Calculated properties

amorphous Si2N2O, reaction Si-N + HCl → Si-Cl + H-N of one molecule with one Si-N bond, at one 1.7 Å bond picked as typical, with the attacked Si bonded to 4 N, and the leaving N to 3 Si at angles of 111° and 116° to the bond / r2SCAN+rVV10 (remark: this method missed its lab check on reaction energies; a learned potential made the glass; the molecule splits at another bond first; the attacked bond doesn't fully break) / reaction energy relative to the gas-phase molecule and the pristine glass (negative = exothermic) 0.81 eV
amorphous Si3N4 surface with 4.3 F/nm² and 4.3 NH/nm², etch step (*N)SiF3 + HF(g) + H2O(g) → *NH + H2O(g) + SiF4(g) (HF breaking the last Si-N back bond, with H2O as the proton's relay; once the site has reacted with 2 HF), at the silicon atom originally bound to fluorine at 1.57, 1.57 and 1.58 Å and to nitrogen at 1.68 Å, with the 1.68 Å bond being cleaved, 1.16 nm² slab model / r2SCAN+rVV10 (remark: not checked against measurements; its edge-sharing tetrahedra may be unusually reactive; one patch of a glass that a learned potential made; one site of one small amorphous model; the reference surface relaxed to a lower form; the surface is metastable, as it has a lower form) / ΔE (separated reactants → separated products) -0.42 eV / relative energy of the adsorbed product state (separated reactants = 0) -1.73 eV / desorption energy E_des of both gas-phase products 1.31 eV
Al(C2H5)(acac)* decomposition to Al(C2H5)* and acac* over Al/Ru-terminated RuAl(110), acac: acetylacetonate / optB88-vdW//rev-vdW-DF2 (remark: this method puts whole depositions too far uphill) / reaction energy with each species adsorbed separately 0.59 eV
reaction Al(CH3CH(CH2)CH3)2Cl* → Al(CH3CH(CH2)CH3)Cl* + CH3CH(CH2)CH3* on Al-terminated D023-ZrAl3(110) / RPBE//rev-vdW-DF2 (remark: this method puts whole depositions too far uphill) / reaction energy with each species adsorbed separately -0.52 eV
Cl atom transfer from adsorbed AlCl2F to the Al-terminated Ni2Al3(10-11) surface, leaving AlClF* / r2SCAN+rVV10//rev-vdW-DF2 (remark: this method puts whole depositions too far uphill) / reaction energy with each species adsorbed separately 0.19 eV
N2H4* → 2 NH2* on PF3-precovered Mo(110) (3.6 PF3/nm²), 1.12 nm² of surface per periodic cell / optB88-vdW//rev-vdW-DF2 (remark: not checked against measurements) / reaction energy with each species adsorbed separately -2.39 eV
Si0.5Ge0.5(100)-(2×1):H (one H per dimer atom), etch step (*Si)Ge(OH)3 + H2O(g) + H2O(g) → *SiH + Ge(OH)4(g) + H2O(g) (H2O breaking the last Ge-Si back bond, with a second H2O as the proton's relay; once the site has reacted with 2 H2O), at the germanium atom originally bound to oxygen at 1.78, 1.79 and 1.80 Å and to silicon at 2.39 Å, with the 2.39 Å bond being cleaved, 1.22 nm² slab model / HSE06-D3(BJ)//r2SCAN+rVV10 with a ωB97M-V cluster correction (remark: not checked against measurements; may include the relief of strain in an etched pit; one random arrangement of the alloy) / ΔE (separated reactants → separated products) 0.13 eV / relative energy of the adsorbed product state (separated reactants = 0) -0.80 eV / desorption energy E_des of both gas-phase products 0.93 eV
elementary step cyclo[C(CH3)(O)CHCCHCH]* → cyclo[C(CH3)(O)CHCCCH]* + H* on the Rh(100) surface / rev-vdW-DF2 (remark: not checked against measurements) / reaction energy with each species adsorbed separately 0.12 eV
reaction HCl* → Cl* + H* on Si-terminated IrSi(011) (axes b < a < c) precovered with 5.1 OH per nm², 1.57 nm² of surface per periodic cell / rev-vdW-DF2 (remark: not checked against measurements) / reaction energy with each species adsorbed separately -0.69 eV
amorphous SrTiO3, reaction Ti-O + HF → Ti-F + H-O of one molecule with one Ti-O bond, at one 1.8 Å bond picked as typical, with the attacked Ti bonded to 4 O, and the leaving O to 1 Ti and 4 Sr at angles of 83°, 86°, 106° and 120° to the bond / r2SCAN on r2SCAN+rVV10 geometries (remark: the same calculation in r2SCAN+rVV10 missed its lab check on reaction energies; a learned potential made the glass; other bonds change too; the search is unsure in glasses with a metal; the molecule falls apart with no barrier; the attacked bond doesn't fully break) / reaction energy relative to the gas-phase molecule and the pristine glass (negative = exothermic) -0.62 eV
decomposition of Si3H8* to SiH3SiH2SiH2* + H* over Ni/Si-terminated NiSi(111) in the presence of coadsorbed CO (8.6 nm⁻²), 1.16 nm² of surface per periodic cell / RPBE//rev-vdW-DF2 (remark: not checked against measurements; the surface itself rearranges; the layer rearranges into a higher form than its reference, and a lower one may exist) / reaction energy with each species adsorbed separately -0.42 eV
fluorine-passivated β-Ga2O3(010) with 11.6 fluorine atoms per nm², ligand transfer F* + SiHCl(CH3)2 → Cl* + SiHF(CH3)2, which hands Cl to a top Ga atom (originally bonded to 3 F and 2 O), simulation cell with a 1.37 nm² cross-section parallel to the surface / rev-vdW-DF2//r2SCAN+rVV10 (remark: not checked against measurements; the ligand ends on another atom; the surface is metastable, as it has a lower form) / energy of the separated products relative to the most strongly bound state found 0.92 eV
reaction HfCp2Cl* → HfCpCl* + (Cp)* on Si-terminated HfSi(210) (axes b < c < a) / optB88-vdW//rev-vdW-DF2 (remark: this method puts whole depositions too far uphill) / reaction energy with each species adsorbed separately -0.46 eV
ring opening of adsorbed cyclo[CCHCHCHCH] to adsorbed CHCHCHCCH on the mixed Co/Si-terminated CoSi2(110) surface / r2SCAN+rVV10//rev-vdW-DF2 (remark: not checked against measurements) / reaction energy with each species adsorbed separately -0.64 eV
OH-terminated amorphous SiO2 (4.1 OH/nm²), reaction O-H* + O-Ni(iPr-amd)* → (O)2Ni* + HiPr-amd (later ligand exchange; following O-H* + Ni(iPr-amd)2 → O-Ni(iPr-amd)* + HiPr-amd; the grafted Ni is bonded to one O of the surface; iPr-amd = N,N'-diisopropylacetamidinato), cell cross-section 1.45 nm² parallel to the surface / RPBE//r2SCAN+rVV10 (remark: not checked against measurements; one patch of a glass that a learned potential made) / overall reaction energy to separated products, best site found 0.88 eV
amorphous-phase In2O3, reaction In-O + CH3OH → In-OCH3 + H-O of one molecule with one In-O bond, attack at the In of one InO6 unit, 2.05 Å bond taken as typical, leaving O shared by 3 In at 102° and 130° to this bond / rev-vdW-DF2 on r2SCAN+rVV10 geometries (remark: the same calculation in r2SCAN+rVV10 missed its lab check on reaction energies; a learned potential made the glass; other bonds change too; the search is unsure in glasses with a metal; the molecule falls apart with no barrier; the attacked bond doesn't fully break; includes a lasting rearrangement of the glass) / reaction energy relative to the gas-phase molecule and the pristine glass (negative = exothermic) 3.53 eV
hydrogenated amorphous silicon carbide (a-SiC:H, 42 at.% H, Si40C44H60 cell), reaction Si-Si + CH3OH → Si-OCH3 + H-Si of one molecule with one Si-Si bond, cleaving one typical 2.47 Å bond, attacked Si center with 3 C and 1 Si ligands, leaving Si with 3 C and 1 Si, angles to the bond at the leaving atom 94°, 119° and 126° / r2SCAN on r2SCAN+rVV10 geometries (remark: the same calculation in r2SCAN+rVV10 missed its lab check on reaction energies; the glass is a bond-switching model) / reaction energy relative to the gas-phase molecule and the pristine glass (negative = exothermic) 1.12 eV
CH2OH* dissociating to CH2* + OH* on Al/Cu-terminated η2 CuAl(001) in the b < c < a axis convention / rev-vdW-DF2 (remark: not checked against measurements) / reaction energy with each species adsorbed separately -1.10 eV
H-covered 4H-SiC(0001), reaction Cl(g) + H* → HCl(g) (abstraction by a radical) at a surface Si atom, 0.98 nm² cell / rev-vdW-DF2//r2SCAN+rVV10 (remark: not checked against measurements) / ΔE_rxn (separated reactants → separated products) -0.71 eV / relative energy of the adsorbed product state before desorption (separated reactants = 0) -0.99 eV / ΔE for desorption of the volatile product 0.28 eV
cyclo[CH2CH2CH2CH2CH2]* + * → cyclo[CH2CH2CH2CH2CH]* + H* on Ti5Si3(0001) (Si/Ti-terminated) / RPBE//rev-vdW-DF2 (remark: not checked against measurements; the program warned about an electronic state) / reaction energy with each species adsorbed separately -1.78 eV
reaction Hf(CH3)2Cp2* + H* → Hf(CH3)Cp2* + CH4* on Hf/N-terminated HfN(100) / RPBE//rev-vdW-DF2 (remark: this method puts whole depositions too far uphill; an adsorbed state has a lower form, perhaps behind a barrier) / reaction energy with each species adsorbed separately 0.40 eV
amorphous LaAlO3, reaction La-O + CH3OH → La-OCH3 + H-O of one molecule with one La-O bond, at one 2.79 Å bond picked for a low transition state, with the attacked La bonded to 6 O, and the leaving O to 4 La at angles of 87°, 127° and 130° to the bond / r2SCAN+rVV10 (remark: this method missed its lab check on reaction energies; a learned potential made the glass; other bonds change too; the search is unsure in glasses with a metal; the molecule falls apart with no barrier; the attacked bond doesn't fully break) / reaction energy relative to the gas-phase molecule and the pristine glass (negative = exothermic) -1.08 eV
sphalerite-type ZnS(110), clean surface, etch step *SH + *SH → *S + H2S(g) (H2S forming from SH and a neighbouring SH; once the site has reacted with 2 HBr), simulation cell with a 1.22 nm² cross-section parallel to the surface / ωB97M-V//r2SCAN+rVV10 (remark: not checked against measurements; other bonds change too; the initial surface may have a lower form) / reaction energy (to separated products), optimal site found 0.60 eV
reaction Ir(MeCp)(cod)* → Ir(cod)* + (MeCp)* on Ir(100), cod: 1,5-cyclooctadiene / rev-vdW-DF2 (remark: this method puts whole depositions too far uphill) / reaction energy with each species adsorbed separately -4.06 eV